First-principles data

(013) Zr2SeS2 surface (Fddd) | r2SCAN | workfunction 3.88 eV